Crystal  System  Method  Remark  Result
interstitial hydrogen near the SiO$_2$/Si(110) heterointerface  1.3 Å from interface 1 in a-SiO$_2$, bonded to 2 Si for q = +1 and to 1 Si for q = -1  TASK  one site in one model; a metastable level in HSE06; its rebonding leaves an atom further out short of a bond; the same calculation in HSE06 missed its lab check  thermodynamic transition level ε(0/-1) relative to the Si valence band maximum 0.44 eV
interstitial O near the interface of Si4O5N2 on Si(001)  0.1 Å into the amorphous Si4O5N2 from interface 1, bonded to 2 Si at charge 0, bonded to 2 Si at charge -2  TASK  one site in one model; a metastable level in HSE06; its rebonding leaves an atom further out short of a bond; the same calculation in HSE06 missed its lab check  thermodynamic transition level ε(-1/-2) relative to the Si valence band maximum 0.52 eV
O vacancy near the interface of HfO$_2$/SiO$_2$ on the (001) surface of Si  3.6 Å deep in a-HfO$_2$, measured from interface 3, the 2nd SiO$_2$/HfO$_2$ interface, 3-fold Hf-coordinated site  TASK  one site in one model; a metastable level in HSE06; the same calculation in HSE06 missed its lab check  thermodynamic transition level ε(+1/0) relative to the Si valence band maximum 0.41 eV
an N dangling bond (backed by two Si) with Se in place of the N near the interface of Si2N2O on Si(001)  0.4 Å into the amorphous Si2N2O from interface 1  HISS  one site in one model; one charge is only metastable; a nearby site is lower; a lower state of another sort isn't counted; the same calculation in HSE06 missed its lab check  thermodynamic transition level ε(+2/+1) relative to the Si valence band maximum -0.06 eV; thermodynamic transition level ε(+2/0) relative to the Si valence band maximum -0.09 eV
H interstitial near the interfaces of a Hf$_{0.5}$Zr$_{0.5}$O$_2$/SiO$_2$/Si(001) gate stack  interface 2, first SiO$_2$/Hf$_{0.5}$Zr$_{0.5}$O$_2$ contact, site 0.6 Å inside a-SiO$_2$, coordinated by 1 O at q = +1, by 1 Hf at q = -1  HISS  one site in one model; one charge is only metastable; the H stays a proton, with its electrons on the stack's own atoms; its depth differs with its charge; the same calculation in HSE06 missed its lab check  thermodynamic transition level ε(0/-1) relative to the Si valence band maximum -0.21 eV